Computed values

hybrid DFT (HSE06) gives P on Zn's site in ZnTe (space group F-43m) a distance between P and its nearest neighbor Zn in the -2 charge state of 2.39 Å, a Δr(P) from the lattice site, q = -2 of 1.47 Å, a distance between P and its nearest neighbor Zn in the -3 charge state of 2.30 Å and a Δr(P) from the lattice site, q = -3 of 1.68 Å.